Simulation summary

| compound | space group | functional | remark | top zone-centre optical mode [1/cm] |
|---|---|---|---|---|
| AgMnSe2 | R3m, no. 160 | PBEsol | not the ground state; without LO-TO splitting | 251 |
| MgPd8 | I4/mmm, no. 139 | PET-OMat-S (machine-learned potential) | without LO-TO splitting | 256 |
| V3WAl2C2 | P3m1, no. 156 | PBEsol | without LO-TO splitting | 710 |
| CuMnBiSe3 | P21/m | MACE-MPA-0 (machine-learned potential) | not the ground state; without LO-TO splitting | 188 |
| Tl2PdHgCl6 | C2/m | MACE-MPA-0 (machine-learned potential) | without LO-TO splitting | 364 |
| Sc4Pt2AgZn | R-3m, no. 166 | PBEsol | without LO-TO splitting | 240 |
| ordered Cd0.8Zn0.2S0.2Se0.8 | R3m, no. 160 | Stillinger-Weber (force field) | without LO-TO splitting | 363 |
| Mo6Ag | Fmmm, no. 69 | PET-OMAD-S (machine-learned potential) | without LO-TO splitting | 254 |